{"formula": "CaAgGe", "sg": "P-62m, #189", "xc": "DFT (r2SCAN)", "formation enthalpy [eV/atom]": -0.4}